Calculations on the elementary step Si$_{2}$H$_{6}$_ad → 2 SiH$_{3}$_ad on Si-terminated CoSi$_{2}$(111) with optB88-vdW//rev-vdW-DF2 (remark: the same calculation in rev-vdW-DF2 missed its lab check) yield a transition-state energy referenced to the vapor-phase reactant of 0.44 eV.

With RPBE//rev-vdW-DF2, we obtain for the reaction SiCl3N(C(CH3)(NCH3))(CH3)* → Me-amd* + SiCl3* on Si-terminated IrSi(011) (axes b < a < c) (Me-amd: N,N'-dimethylacetamidinate) (remark: only an estimate, as no saddle converged) a transition-state energy referenced to the vapor-phase reactant of 1.15 eV.